{"compound": "Ge(SiH₃)₃-H + H₂SO₅ reaction (aqueous Ge-H oxidation, cluster model of SiGe)", "system": "3 further explicit waters, etchant at 1 mol/L, its parts already together, one-step oxidation", "method": "r²SCAN-D4/SMD//B3LYP-D4", "remark": "this method missed its lab check; B3LYP-D4 and ωB97M-V disagree, so the saddle may be misplaced; ωB97M-V's barriers for Ge and SiGe are far above those from measured etch rates", "Gibbs energy barrier at 25 °C (largest rise from the reactants or any minimum reached first) [kJ/mol]": 63.0, "log10 of the Eyring rate per bond in s⁻¹ (25 °C, 1 mol/L of preassociated etchant)": 1.8}